Computed values

crystal  system  theory  remark  result
amorphous In-Ga-Zn oxide (In:Ga:Zn = 3:1:1)  O atom (neighbours Ga at 1.87 Å (which has 4 O), Ga at 1.91 Å (4 O), In at 2.22 Å (6 O), In at 2.46 Å (6 O); 2.22 Å from the defect) at an O vacancy (charge +2; the missing O was bonded to 1 In and 2 Ga; nearest metals Ga at 2.0 Å, In at 2.1 Å, Ga at 2.3 Å, Zn at 2.7 Å and In at 3.4 Å), 1 eV broadening, energy scale calibrated to ZnO's measured peak  LAK with a full core hole on r2SCAN geometries  such values missed their lab check; a learned potential made the glass  onset of the O K-edge absorption (where the cross-section reaches 0.25 Mb) 532.66 eV; centroid of the O K-edge absorption (over 528 to 548 eV) 538.35 eV; peak energy of the O K-edge absorption (1st of 2 peaks) 535.0 eV; peak energy of the O K-edge absorption (2nd of 2 peaks) 538.7 eV
Ti at the Σ3(111)[11̄0] symmetric tilt CTB of fcc Cu  solute coverage of 1.51 nm⁻²  RPBE  the same calculation in r2SCAN missed its lab check; the solute's site lies off the boundary plane  segregation energy from its most stable site in bulk Cu (negative if bound) (most stable site) 0.01 eV
atomic Cl adsorbed on Ni/Si-terminated NiSi(111) precovered with 1.9 acac per nm²  1.54 nm² cell, acac: acetylacetonate  optB88-vdW//rev-vdW-DF2  the same calculation in rev-vdW-DF2 missed its lab check on clean surfaces  adsorption energy (negative if bound) -3.82 eV
cubic boron nitride  Taᵢ center, chemical potentials referenced to the elemental phases  HSE06 hybrid DFT  a lower state may be missing; not converged with the cell's size; the guest may have taken a host atom's site; a hybrid suits this metal reservoir poorly; not checked against measurements  formation energy with Fermi level in mid gap 19.27 eV; most stable charge with Fermi level in mid gap 1 e; formation energy with Fermi level at valence band top (charge +1) 16.38 eV